{"compound": "isolated Mn atom on free-standing monolayer octahedral (1T) PtSe2 with one Pt site vacant", "system": "adsorbed state for incidence from below", "method": "r2SCAN+rVV10", "remark": "this method missed its lab check; the atom pulls one of the sheet's from its place", "vertical displacement from the sheet midplane, upward positive [Å]": 0.25}